Computed values

According to AM05, a neutral native Al interstitial ($\mathrm{Al_{i}}$) in InAl$_{5}$Sb$_{6}$ (P3m1) (48 atoms per supercell, pure elements as reference) (remark: doubtful: it includes the strain energy of another functional's geometry) has a ΔE$_{f}$ of 2.0 eV.

According to WC, a (110) film of InGaBi2 (about 13 Å thick (on the ordered crystal's own axes)) (remark: doubtful) has an electronic DOS in a window of about ±0.2 eV centered on the Fermi energy of 0.409 states/eV per atom.

At the r2SCAN level, a neutral Rh-on-Ir antisite (RhIr) (site 1 of 2) in Y$_{2}$Ir$_{4}$RhB$_{4}$ (Fmmm) (33-atom simulation cell) shows an average outward relaxation of the first-neighbor shell around the defect of 0.001 Å and a max. displacement of host atoms of 0.007 Å.

At the PBEsol level, the (110) surface of Cs$_{2}$RbFeF$_{6}$ (Fm$\bar{3}$m) (slab thickness = 6.5 Å) shows a surface energy of 0.3 J m-2.

According to TM, Ba$_{3}$Fe$_{2}$PbO$_{9}$ (P$\bar{3}$m1) has a calculated E$_{gap}$ of 0.0 eV.

According to HSE06, Nb$_{3}$VO$_{8}$ (Pm) has an electronic DOS in a window of about ±0.4 eV centered on the Fermi energy of 0.152 states/eV per atom, a spin polarization near the Fermi level of 45.98 % and a maximum atom-resolved spin moment of 1.915 μB.

At the PBEsol level, the (100) surface of YAgS$_{2}$ (C2) (slab thickness = 13.3 Å) shows a surface energy of 0.6 J m-2.

At the HSE06 level, neutral H at an interstitial site ($\mathrm{H_{i}}$) in Cs$_{2}$LaLuS$_{4}$ (P$\bar{3}$m1) (32 atoms per supercell, pure elements as reference) (remark: doubtful: it includes the strain energy of another functional's geometry) shows a ΔE$_{f}$ of 1.9 eV.

At the r2SCAN level, Pd$_{4}$AgHg$_{2}$ (Immm) shows a mass density of 13.29 g/cc, an average nearest-neighbor distance of 2.821 Å, a unit-cell parameter a of 3.040 Å, a lattice parameter b of 3.789 Å, a lattice parameter c of 20.27 Å and an average distance from Ag to its 12 nearest neighbors of 2.878 Å.

At the vdW-DF3-opt2 level, a (110)-cut slab of V$_{3}$W$_{6}$Cr$_{2}$ (~8 Å thick, indexed on the ordered crystal's axes, outermost Cr replaced by Mo) shows an electronic DOS in a window of about ±0.2 eV centered on the Fermi energy of 0.814 states/eV per atom.

At the v2-sregTM level, Nb substituting for Ta in D022 TaAl3 (I4/mmm) (1 in 9) shows an electronic DOS in a window of about ±0.4 eV centered on the Fermi energy of 0.175 states/eV per atom.

At the rMS-RPBEl level, neutral H at an interstitial site ($\mathrm{H_{i}}$) in V$_{15}$Pt (Pm$\bar{3}$m) (32-atom simulation cell) shows an electronic DOS in a window of about ±0.4 eV centered on the Fermi energy of 1.261 states/eV per atom.

According to HSE06, the (001) surface of CaMgGe (Pnma) (slab thickness = 8.3 Å) has an average nearest-neighbor distance of 2.779 Å, a film thickness (nucleus to nucleus) of 7.063 Å and a shortest interatomic distance d$_{min}$ of 2.668 Å.

At the r2SCAN+rVV10 level, HfRe$_{2}$S$_{3}$Se$_{2}$Te (Cm) shows a formation energy from the elements of -0.8 eV atom⁻¹.

At the PBEsol level, the (11-20) surface of Cd2Hg2STe3 (R3m) (4.5 Å film) shows an EA of 3.7 eV.

According to PBEsol, a (100)-cut slab of Fe$_{4}$Pt$_{2}$Pd$_{2}$Ni (~11 Å thick, indexed on the ordered crystal's axes, outermost Pd replaced by Ag) has a workfunction of 4.4 eV.

At the HSE06 level, Li$_{4}$OBrCl (Cmcm) shows a formation energy from the elements of -1.9 eV atom⁻¹.

At the PBEsol level, substitutional Li on the Zn site (LiZn) (site 1 of 3) in Ca$_{2}$Zn$_{4}$InGa$_{3}$ (C222) (1/12 substitution) shows a ΔE$_{sub}$ of 0.2 eV.

According to HISS+SOC, the (11-20) surface of ZrMo2SiC4 (P3m1) (6.8 Å film) (remark: doubtful) has a calculated min. direct gap of 0.501 eV.

According to r2SCAN+SOC, the (100) surface of Pd3Au3Cu2 (Immm) (3.9 Å film) has an electronic DOS in a window of about ±0.2 eV centered on the Fermi energy of 0.561 states/eV per atom.

According to HSE06, Ag$_{4}$Ga$_{4}$Se$_{3}$S$_{5}$ (P1) has a mass density of 4.990 g/cc, an average nearest-neighbor distance of 2.379 Å, a unit-cell parameter a of 6.620 Å, a lattice parameter b of 6.778 Å, a lattice parameter c of 8.216 Å and an average distance from S to its 4 nearest neighbors of 2.436 Å.

At the BEEF-vdW level, Ti$_{3}$Ni$_{3}$Ge$_{2}$Si (P$\bar{6}$2m) shows an electronic DOS in a window of about ±0.2 eV centered on the Fermi energy of 0.696 states/eV per atom.

According to HSE06, ScTi2Sb (Cmcm) has a calculated E$_{gap}$ of 0.0 eV.

According to r2SCAN, AgLiCdSiSe2S2 (P1) has a volume of 23 Å³ per atom.

According to PBEsol, Hf3SiC (Cmcm) has a volume of 16 Å³ per atom.

At the r2SCAN level, substitutional Cs on the Ba site (CsBa) in BaCrS$_{2}$ (P4/nmm) (1/8 substitution) (remark: doubtful: the moment doesn't fit the electron count, so bands are partly filled on this k-mesh) shows a total magnetization of the cell of 0.549 μB and a maximum atom-resolved spin moment of 3.376 μB.

At the r2SCAN level, substitutional P on the N site (PN) in ZnTa$_{2}$N$_{4}$ (Fd$\bar{3}$m) (1/32 substitution) shows a unit-cell parameter a of 8.789 Å, a mean dopant–neighbour distance over the 4 closest atoms of 2.406 Å and a per-atom volume change ΔV/V$_{0}$ of 2.095 %.

At the HSE06 level, β-CsBiS$_{2}$ (P2$_{1}$/c) shows a unit-cell parameter a of 8.128 Å, a lattice parameter b of 9.557 Å, a lattice parameter c of 7.443 Å, a mass density of 4.788 g/cc, an average nearest-neighbor distance of 2.790 Å and a conventional unit cell angle β of 103.0 deg.

At the r2SCAN+rVV10 level, the (100) surface of YNiSiN (P4/nmm) (slab thickness = 5.4 Å) shows a workfunction of 3.5 eV.

At the rVV10 level, a two-dimensional crystal of MoVPt$_{2}$Se$_{8}$ (P2) (1L) shows a magnetic moment per atom of 0.1 μ_B/atom.

At the r2SCAN0 level, CsAlSe$_{2}$ (Ama2) shows a calculated maximum bandgap in the neighbourhood of the Fermi energy of 4.663 eV and a calculated energy of the lowest unoccupied state relative to the highest occupied state of 4.663 eV.

At the PBEsol level, W$_{2}$AlInO$_{8}$ (P$\bar{3}$m1) shows a directionally averaged hole effective mass (harmonic mean) of 2.041 m0.